Computed values

- Nb2Mo2CN3 (space group P2/m), (110) surface, 7.6 Å film: HSE06 computed band gap 0.00 eV
- MoCuAl10 (space group No. 2), Mo(Al) (q = 0) (next to 9 Al and 3 Mo), 36-atom cell: HSE06 electronic DOS in a window of about ±0.4 eV centered on the Fermi energy 0.412 states/eV per atom